With r²SCAN, we obtain for a substitutional Sn impurity at the P site (site 5 of 5) in InGa5P5As (Cm, monoclinic) (1/15 substitution) a ΔE_sub of 1.79 eV.
Calculations on a substitutional N impurity at the S site in Y6CuSe3S2 (C2/m, monoclinic) (1/8 substitution) with HSE (remark: doubtful: it includes the strain energy of another functional's geometry) yield a ΔE_sub of 1.80 eV.
With SevenNet-l3i5 (machine-learned potential), we obtain for YSc4Hf (Amm2, orthorhombic) a polycrystalline shear modulus in the Voigt-Reuss-Hill approximation of 26.77 GPa, a Hill Young's modulus E_H of 69.44 GPa, a Voigt-Reuss-Hill Poisson ratio ν_VRH of 0.297, an isotropic aggregate V_P of 4.350 km s⁻¹, a transverse sound velocity v_t of the polycrystalline aggregate of 2.338 km s⁻¹ and a Θ_D (elastic) of 264.9 K.
Calculations on a (10-10) slab of Mg3Y3Cu2Ga (P-62m, hexagonal) (19.3 Å thick film) with GGA-PBEsol yield a near-Fermi-level density of states (DOS, window half-width ≈ 0.2 eV) of 0.724 states/eV per atom.
Calculations on a (10-11) slab of Ta2NbIn2Se6 (R32, rhombohedral) (10.1 Å thick film) with HSE yield a computed energy gap of 0.00 eV.
With MACE-MPA-0 (machine-learned potential), we obtain for Co3Cu2NiAl6 (Pm) a transverse sound velocity v_t of the polycrystalline aggregate of 3.477 km s⁻¹ and a Θ_D (elastic) of 504.0 K.
Calculations on the (11-20) surface of MgLa2VO6 (R-3) (11.1 Å film) with HSE yield a computed energy gap of 2.54 eV.
Calculations on a neutral native O interstitial in copper molybdate (CuMoO4) (Cmcm, orthorhombic) (pure-element reservoirs, 36-atom supercell) with GGA-PBEsol yield a defect formation energy of 1.20 eV.
Calculations on a neutral Co vacancy (14-fold site) in FeCo3Al2 (P4/mmm) (24-atom cell, from the pure elements) with PET-OMat-S (machine-learned potential) yield a defect formation energy of 1.48 eV.
Calculations on a (100) slab of ordered Cd0.2Hg0.8Se0.8Te0.2 (I-4m2, tetragonal) (8.8 Å thick film) with SCAN+rVV10 (remark: doubtful: it includes the strain energy of another functional's geometry) yield a surface energy per unit area of 0.26 J m⁻².
With GGA-PBEsol, we obtain for the (100) surface of CaSn4Se6 (Cmm2) (8.7 Å film) a near-Fermi-level density of states (DOS, window half-width ≈ 0.2 eV) of 0.426 states/eV per atom.
Calculations on a two-dimensional crystal of Zr2TaSnSe8 (Pm, monoclinic) (2L) with rev-vdW-DF2 yield a computed energy gap of 0.00 eV.
Calculations on a substitutional Hf impurity at the Sc site in cubic Laves phase ScIr2 (1/8 substitution) with PET-MAD-S 1.6 (machine-learned potential) yield a ΔE_sub of 0.27 eV.
Calculations on Rh4Cu3Ag2 (Imm2, orthorhombic) with r²SCAN yield a mean atomic volume of 13.9 Å^3/atom.
With PET-OMat-S (machine-learned potential), we obtain for a neutral In vacancy in Rh6In3B2Sn2 (P-62m) (26-atom cell, from the pure elements) a defect formation energy of 2.31 eV.
Calculations on a substitutional Pb impurity at the Ga site in TiCoPdGa (I-4m2, tetragonal) (1/8 substitution) with r²SCAN+SOC yield a near-Fermi-level density of states (DOS, window half-width ≈ 0.4 eV) of 0.639 states/eV per atom.
With PET-OMat-S (machine-learned potential), we obtain for a (100) slab of RbCl3 (P-1, triclinic) (22.0 Å thick film) a surface energy per unit area of 0.05 J m⁻².
With DFT-LDA, we obtain for a (100) slab of Sc3Se2S (Immm, orthorhombic) (9.4 Å thick film) (remark: doubtful: it includes the strain energy of another functional's geometry) a surface energy per unit area of 1.14 J m⁻².
With mBEEF, we obtain for a neutral N monovacancy in YInAl2N4 (I-4, tetragonal) (pure-element reservoirs, 40-atom supercell) (remark: doubtful: it includes the strain energy of another functional's geometry) a defect formation energy of 3.69 eV.
With HSE12s, we obtain for a (010) slab of MgPd3P (P21/m, monoclinic) (7.8 Å thick film) a computed energy gap of 0.00 eV.
Calculations on Ti2NbCo4Ge4 (Immm) with r²SCAN yield a ρ of 7.980 g/cm3, an avg. NN distance r_NN of 2.402 angstrom, an a-axis lattice constant of 3.690 angstrom, a unit-cell parameter b of 6.500 angstrom, a unit-cell parameter c of 12.40 angstrom and an avg. distance from Ti to its 6 NNs of 2.723 angstrom.
Calculations on a substitutional Rh impurity at the Ge site in A15 niobium-germanium (dopant: Rh, 25%) with vdW-DF2 yield a near-Fermi-level density of states (DOS, window half-width ≈ 0.4 eV) of 1.052 states/eV per atom.
Calculations on a substitutional Mn impurity at the Sc site (next to 4 Ni, 1 Pd and 3 Zn) in Sc4PdNi2Zn (R-3m, rhombohedral) (1/16 substitution) with PET-OMat-S (machine-learned potential) yield a ΔE_sub of 1.15 eV.
With HISS, we obtain for a (101) slab of Pt5Zn4Ga (P4/mmm, tetragonal) (11.2 Å thick film) a computed energy gap of 0.00 eV.
Calculations on a (100) slab of MnPt7Si2 (I4/mmm, tetragonal) (7.9 Å thick film) with r²SCAN+rVV10 (remark: not the ground state) yield an E_vac − E_F of 5.14 eV.
With r²SCAN, we obtain for CuCdAlS3 (Cm, monoclinic) an effective mass of electrons of 0.21 m0.
Calculations on Ta3Pt (Pm-3n, cubic) with SCAN yield a mean atomic volume of 16.7 Å^3/atom.
With SevenNet-l3i5 (machine-learned potential), we obtain for a (100) slab of palladium silicide (Pd2Si) (P4/nmm, tetragonal) (9.3 Å thick film) a surface energy per unit area of 1.04 J m⁻².
With HSE06+D3(BJ), we obtain for a sheet of HfTaSe2Te2 (C2/m) (2 layers) (remark: doubtful) a near-Fermi-level density of states (DOS, window half-width ≈ 0.2 eV) of 0.400 states/eV per atom.
With r²SCAN, we obtain for neutral antisite Pd on the Fe sublattice in Fe4Pt3Pd (P4/mmm, tetragonal) (32 atoms per supercell) an average nearest-neighbor outward relaxation at the defect site of 0.021 angstrom and a greatest distance moved by any host atom of 0.043 angstrom.
Calculations on Y3Al2S6 (C2/m, monoclinic) with HSE yield a near-Fermi-level density of states (DOS, window half-width ≈ 0.4 eV) of 0.411 states/eV per atom.
Calculations on ordered Hf2.5Zr0.5Ir2Cu (C2/m, monoclinic) with r²SCAN yield an avg. distance from Zr to its 8 NNs of 2.829 angstrom and an avg. distance from Hf to its 8 NNs of 2.813 angstrom.